Calculations on Rh on In's site in bixbyite In2O3 (Ia-3) (charge +2, spin 1, on the In site with 6 O at a mean 2.18 Å, about Ci symmetry) with PBEsol on HSE06 geometries yield a net spin magnetization summed over all In sites of 0.04 electrons, a net spin magnetization summed over all O sites of 0.99 electrons and a net spin magnetization summed over all Rh sites of 0.97 electrons.